Crystal  Symmetry  Theory  Volume per atom [Å³/atom]
Li2VF5  C2/c  HSE06 hybrid DFT  11
tetragonal Ru4MnSr10O20  I4/m, No. 87  r2SCAN meta-GGA  14